Simulation summary

compound & case & method & remark & ¹⁷O quadrupole coupling C_Q (eQV_zz/h) [MHz] \\
\hline
a-InGaZnO₄ cooled at a rate of 3 × 10¹² K/s & O atom (bonded to 2 In, 1 Ga and 1 Zn; 3.27 Å from the defect) at interstitial H (charge -1; as a hydroxyl; nearest metals Ga at 2.6 Å, Ga at 2.6 Å, Zn at 3.1 Å, Zn at 3.1 Å and Zn at 3.2 Å) & HSE06 on r2SCAN geometries & such values missed their lab check; a learned potential made the glass; metals trap two of the electrons, and in HSE06 such forms are almost never as stable as charge +1; includes a lasting rearrangement of the glass & 3.95 \\